Calculated properties

DD-RSH-CAM gives Si incorporated on the F sublattice in orthorhombic yttrium fluoride (occupying the 4c position, with site-to-neighbor distances to 3 Y and 8 F averaging 2.63 Å) (remark: this charge state isn't settled) a Si–Y nearest-neighbour bond length for charge -3 of 2.62 Å, a magnitude of the Si displacement from its lattice site for defect charge -3 of 1.16 Å, a Si–Y nearest-neighbour bond length for charge -4 of 2.77 Å, a magnitude of the Si displacement from its lattice site for defect charge -4 of 1.36 Å, a Si–Y nearest-neighbour bond length for charge -5 of 2.72 Å and a magnitude of the Si displacement from its lattice site for defect charge -5 of 1.35 Å.